Crystal & Space group & System & Functional & Remark & Result \\
\hline
Bi(IO$_3$)$_2$Br & No. 5 & - & vdW-DF3-opt2 & - & D$_{calc}$ 5.71 g/cm³; E$_{hull}$ (compound itself excluded from the hull) 46 meV/atom \\
Zr2Fe & I4/mcm & (110) surface, no spin & PBE & - & specific surface energy 1.77 J m-2 \\
NaBiGe2Cl14 & P-31c & - & HSE06 & - & calculated minimum vertical gap between the valence and conduction bands 2.33 eV \\
BaAg$_2$ (10$\bar{1}$1) & No. 191 & - & r2SCAN & - & work function Φ 2.74 eV \\
AlN: AlN with 2 C and 1 H added, structure 24d66e & - & - & r2SCAN & - & total energy change from the initial state -4.80 eV \\
Cu_(1−x)Zr_x (x = 0.07%) with 200 nm crystallites and Σ5(310) grain boundaries & - & - & PBE segregation energy in McLean's isotherm & - & solute concentration in the grain interior 0.013 at% \\
NbN on nitride planes Al·Al·Al·Ga·Ga·Ga·Al·Al·Ga·Ga·Ga on GaN at +0% strain, In in channel plane 5 & - & - & PBEsol & planes in order from the GaN & n$_s$ 10.2 10¹²/cm²; averaged barrier height φ$_{avg}$ 1.11 eV; minimum rumpling of a nitride plane 0.57 Å; 2D electron gas depth 9.83 Å; subband spacing 0.883 eV \\
AlSiS$_3$ & No. 148 & - & DD-r2SCANH & - & DD-r2SCANH minimum direct gap minus fundamental gap 0.17 eV \\
NaYS$_2$ & No. 166 & - & the study of doping limits (r2SCAN, against HSE06's band edges) & - & E$_{pin}$(p-type) − E$_{VBM}$ 0.65 eV; n-type Fermi-level limit below E$_C$ -0.47 eV \\
EuSiF & R-3m & - & r2SCAN & - & atomic volume 19.0 Å^3/atom \\
KNa$_2$CuO$_2$ & No. 107 & - & r2SCAN+rVV10 & - & D$_{calc}$ 3.03 g/cm³; E$_{hull}$ (compound itself excluded from the hull) 6 meV/atom; cohesive energy 3.42 eV per atom \\
Ba$_2$Mg$_4$Bi$_3$Sb & No. 156 & - & HSE06 & - & atomic volume 33.7 Å^3/atom \\